- amorphous Ga-Zn-O with Ga:Zn = 2:1, O atom (bonded to 2 Ga and 1 Zn; 3.08 Å from the defect) at an O vacancy (charge +2; the missing O was bonded to 2 Ga and 1 Zn; nearest metals Zn at 2.2 Å, Ga at 2.7 Å, Ga at 3.3 Å, Ga at 3.5 Å and Zn at 3.5 Å): LAK on r2SCAN geometries (remark: such values missed their lab check; a learned potential made the glass) quadrupole coupling C_Q of ¹⁷O 6.23 MHz